First-principles data

| Formula | Space group | experiment | Method | Remark | Result |
|---|---|---|---|---|---|
| hexagonal Rb2Si4O9 | P63/m, No. 176 | Rb2Si4O9 (amorphous): shear modulus 18.2 GPa | r2SCAN | - | shear modulus G 71 GPa; Young's modulus E 173 GPa |
| orthorhombic cesium tellurate(100) slab | Pnma, No. 62 | - | r2SCAN | - | surface energy σ 0.24 J/m² |
| trigonal TiSiP4O14(10-10) slab | P-3, No. 147 | - | r2SCAN+rVV10 | about 2.6 eV less on a face of like energy | ionisation potential from a semi-local functional 11.32 eV; semilocal electron affinity χ = E_vac − EC 7.63 eV |
| rhombohedral Ga2Ca4As2S3 | R-3m, No. 166 | - | HSE06 | - | calculated electronic band gap 1.44 eV |